Computed values

monoclinic HfO2 (space group P21/c), Ir on Hf's site, net spin 0 μB at charge +1 and 1 μB at charge 0 by DFT (r2SCAN) (remark: the spin is unsure; a lower electronic state was found; such values missed their lab check) => emission linewidth at 0 K for electron capture by the +1 charge state 0.53 eV
4H-silicon carbide (space group P63mc), V_C center, on the quasi-cubic site of C, net spin 0 μB at charge +2 and 1 μB at charge +1 by hybrid DFT (HSE06) (remark: such values missed their lab check) => FWHM at 0 K of the luminescence from hole capture by a centre of charge +1 0.43 eV
beta-Si3N4 (space group P63/m), Bi on Si's site, net spin 0 μB at charge +1 and 1 μB at charge 0 by DD-r2SCAN (remark: one charge is never the lowest (negative U); such values missed their lab check) => emission linewidth at 0 K for electron capture by the +1 charge state 0.64 eV, FWHM at 0 K of the luminescence from hole capture by a centre of charge 0 0.60 eV